DFT results

When orthorhombic NaGdSiSe4 in Pnma is calculated with r2SCAN, the maximum local magnetic moment is 6.99 Bohr magnetons, the spontaneous magnetization is 0.00 T and the E(lowest non-FM order) − E(FM) is -1 meV per magnetic atom.

We ran r2SCANh on trigonal BaGeTeO6 in P312 and found that its formation energy from the elements is -2.0 eV atom⁻¹.